First-principles data

Cu₂NCl [C2] was studied in PBEsol, where its E_f equals 0.26 eV atom⁻¹.
MnNa₂F₆ [Fm3̄m] was studied in r²SCAN (remark: doubtful), where its hole effective mass (harmonic mean over directions) equals 4.298 m0.
Sn₂Pt [Fm3̄m] (cell parameters taken from PtAl₂) was studied in PET-MAD-S 1.6 (machine-learned potential) (remark: without LO-TO splitting), where its maximum zone-center phonon frequency (no LO-TO splitting) equals 239 cm-1.
SnZrCa₂O₆ [P4/mmm] was studied in rigid-ion Morse (force field), where its lowest q = 0 optical phonon frequency ν_opt (minus sign if imaginary) equals -75.53 cm-1.
Ge₅Si₃ [P3m1] (uniaxial strain ∥ [0001]: -3.6%, transverse dimensions constant) was studied in GFN1-xTB (tight binding), where its lowest q = 0 optical phonon frequency ν_opt (minus sign if imaginary) equals 40.83 cm-1.
SnTiSr₂O₆ [P4/mmm] was studied in PBE, where its ρ_calc equals 5.556 g/cm^3, its average nearest-neighbor distance equals 2.147 angstrom, its cell parameter a equals 4.036 angstrom, its c lattice constant equals 8.034 angstrom and its avg. NN distance at the Sr site (12 neighbors) equals 2.850 angstrom.
Sn₂Si₃C₄Ge [R3m] ((0001)-plane biaxial strain: +1%, cell clamped out of plane) was studied in LDA, where its average DOS within approximately ±0.2 eV of the Fermi level equals 0.092 states/eV per atom, its strain energy equals 3.116 meV atom⁻¹ and its mean in-plane normal stress in the tension-positive convention equals 3.511 GPa.
AlGaIn₂O₆ [R3] was studied in optB88-vdW, where its hole effective mass (harmonic mean over directions) equals 1.721 m0.
monoclinic Cr₃Se₄ [C2/m] was studied in PBE, where its net magnetic moment μ equals 1.42 μ_B/atom.
Within r²SCAN, Al₂Ga₂SbAs₃ [Cm] (remark: doubtful) is found to have an electron effective mass m* of 0.07 m0.
Within PBE, ZrHfCN [P4/mmm] (pressure: 3 GPa) is found to have a volume of 12.2 Å³ per atom.
Sn₄Au₂NiCo [P2/m] was studied in r²SCAN, where its E_f equals -0.13 eV atom⁻¹.
WReS2Te2 [P-6m2] was studied in PBE+D3(BJ), where its volume equals 19.9 Å³ per atom.
Within vdW-DF-C09, V₂MnCuS₇ [C2] (remark: doubtful: it includes the strain energy of another functional's geometry) is found to have an E_f of -0.63 eV atom⁻¹.
Within rev-vdW-DF2, InBP₂ [P6̄m2] (cell parameters taken from GaBP₂) is found to have a calculated electronic band gap of 0.00 eV.
Within SevenNet-l3i5 (machine-learned potential), CoTi₃Si₈ [Pm3̄m] is found to have an E_f of -0.15 eV atom⁻¹.